Simulation summary

[HSE06] triclinic Sc₃PTe (space group P1̄, no. 2), neutral Sc vacancy (site 3 of 3), 30-atom supercell, referenced to the pure elements (remark: doubtful: it includes the strain energy of another functional's geometry): energy of formation = 1.34 eV
[r²SCAN] cubic AlLiK₂H₆ (space group Fm3̄m, no. 225): cell parameter a = 7.762 Å